Simulation summary

When the reaction SiHBr* → SiH* + Br* on Si-terminated tetragonal MoSi2(112) is calculated with RPBE//rev-vdW-DF2 (remark: not checked against measurements; the surface itself rearranges), the reaction energy (each species adsorbed separately) is -0.38 eV. We ran RPBE on 4-atom Co cluster on the Pt(111) surface (prior to any reaction with the substrate) (remark: the same calculation in r2SCAN+rVV10 missed its lab check) and found that its energy of the heaped or upright form less the flat-lying form is 0.60 eV. When the reaction Mo(EtCp)2* → Mo(EtCp)* + (EtCp)* on Mo(110) is calculated with RPBE//rev-vdW-DF2, the activation barrier from the adsorbed reactant is 0.25 eV. We ran DFT-r2SCAN on Al replacing Co at the Σ11 (113)[1$\bar{1}$0] STGB in fluorite-structure CoSi$_{2}$ (Co substitutional site, 1.3 Å off the boundary plane, 1 solute/0.94 nm²) (remark: not checked against measurements) and found that its segregation energy from a substitutional site in bulk CoSi2 (negative if bound) is -0.75 eV. We ran ωB97M-V//r2SCAN+rVV10 on the reaction O-H* + Mo(NtBu)2(NMe2)2 → O-Mo(NtBu)2(NMe2)* + HNMe2 (Mo(NtBu)2(NMe2)2 = bis(tert-butylimido)bis(dimethylamido)molybdenum) on methylated amorphous SiO$_{2}$ with 2.8 × 10¹⁴ Si-CH$_{3}$/cm² and 1.4 × 10¹⁴ OH/cm² (SiOCH model) (A = 1.45 nm² per cell) (remark: r2SCAN+rVV10 missed its lab check on barriers; one patch of a glass that a learned potential made; the slab may have a lower form) and found that its activation barrier (from the adsorbed state) is 0.26 eV and its transition-state energy (relative to the separated reactants) is -0.85 eV. We ran ωB97M-V//PBE0-D3(BJ) on the gas-phase reaction GeMe3(OCH2CF3) → GeMe3 + OCH2CF3 (remark: not checked against measurements) and found that its bond dissociation enthalpy at 298 K is 404.2 kJ/mol, its Gibbs energy of reaction at 298 K and 1 bar is 348 kJ/mol, its Gibbs energy of reaction at 500 K and 1 bar is 308 kJ/mol and its Gibbs energy of reaction at 700 K and 1 bar is 267 kJ/mol. When Cl_i defect in amorphous In-Zn oxide, cation ratio In:Zn = 1:2 (at a site where it rests at charge -1 as a chloride ion, with Cl bonded to Zn at 2.60 Å, In at 2.64 Å, Zn at 2.69 Å, Zn at 2.77 Å, Fermi level at the conduction band minimum, against ½Cl2) is calculated with DFT-r2SCAN (remark: a learned potential made the glass; not checked against measurements; one site in one model), the formation energy (charge -1) is -0.79 eV. When the Cu$_{i}$ defect in HfZrO$_{4}$ (Cmmm, orthorhombic) is calculated with DD-RSH-CAM (remark: this charge state isn't settled), the distance from the Cu atom to its nearest neighbour, O (charge +3) is 1.85 Å, the distance from the Cu atom to its nearest neighbour, O (charge +2) is 1.85 Å, the distance from the Cu atom to its nearest neighbour, O (charge +1) is 2.00 Å and the distance from the Cu atom to its nearest neighbour, O (charge 0) is 2.00 Å. When atomic H adsorbed on Rh(111) precovered with 3.0 CH2CHCH2 per nm² (1.01 nm² cell) is calculated with optB88-vdW//rev-vdW-DF2 (remark: the same calculation in rev-vdW-DF2 missed its lab check on clean surfaces), the formation energy (against H2(g)) is -0.43 eV and the change in adsorption energy from the clean surface (positive if weaker) is 0.03 eV. When gaseous WI2 (name: tungsten diiodide) is calculated with ωB97X-D3(BJ), the W-I distance (center to ligand) is 2.576 Å and the I-W-I angle is 139 degrees. We ran r2SCAN+rVV10 on a single Ru adatom on Ag(111) (remark: this method missed its lab check on barriers) and found that its hopping diffusion barrier in the easiest direction is 0.042 eV. We ran DFT-HSE06 on V_C near the interface of SiO$_{2}$ on the polar faces of 4H-SiC (1.3 Å into the 4H-SiC from interface 1, the Si face, (0001), of 4H-SiC against SiO2, at a site bonded to 4 Si, Fermi level at the VBM of 4H-SiC, against graphite) (remark: one site in one model; includes a wider rearrangement of the stack; not checked against measurements) and found that its formation energy (charge 0) is 4.57 eV.